Calculated properties

α-cristobalite SiO2(101) with 4.9 single silanols per nm², band of the Mo-Cl stretch of Cl bonded to Mo (mixed with the skeletal bend at Mo bonded to Cl and three O; one mode per cell) at the reacting site after the step O-SiMe3* + MoO2Cl2 → O-MoO2Cl* + SiMe3Cl (earlier: SiMe3(NMe2) binds at O-H and loses NMe2 as HNMe2), 1.6 nm² cell by rev-vdW-DF2 (remark: not checked against measurements; the product may have lower forms; less sure, as it couples to atoms that were held) -> integrated IR absorption intensity per cell, polarised along the surface normal 22 km/mol